Simulation summary

| formula | symmetry | functional | RPA energy of the ferromagnetic state relative to the most stable antiparallel order [meV per magnetic atom] |
|---|---|---|---|
| monoclinic Ba3Mo2O8 | C2, no. 5 | derived from the RPA on the spins' coupling (on r²SCAN+U's orbitals) | 2 |